When HfZrRh6 (P4/mmm) is calculated with HSE06, the heat of formation is -0.9 eV atom⁻¹.